TaSi2(0001) (P6_422)/RbH(100) (Fm-3m) Schottky contact by r2SCAN+rVV10 with HSE06 band edges (remark: this method failed a lab check: a barrier's change between two metals on one substrate) => electron barrier 0.573 eV, hole barrier 3.33 eV
P63mc InN(10-10) on I-42m Ag2ZnSnS4(001) by r2SCAN+rVV10 => work of separation 0.986 J/m², shortest distance across 2.15 Å, interface dipole -0.0308 eV
F-43m CdSe(111)A on P-3m1 Ge2Sb2Te5(0001) by r2SCAN+rVV10 => work of separation 0.365 J/m², shortest distance across 3.19 Å, interface dipole 0.402 eV
RaCu2O2 (I4_1/amd, no. 141) by HSE06 => calculated least direct gap 2.60 eV, calculated band gap with spin-orbit coupling 2.57 eV